Calculated properties

crystal & space group & method & electron effective mass [m_e] \\
\hline
triclinic C₂₄H₃₀N₈O₆S₂ & P-1 & r2SCAN+rVV10 & 15.00 \\
triclinic Br2 Pt1 Se1 & P-1 & r2SCAN+rVV10 & 0.64 \\
CsRbAuAs & P21/m & r2SCAN+rVV10 & 0.39 \\
triclinic Mg4 Mn1 N4 & P-1 & r2SCAN & 1.80 \\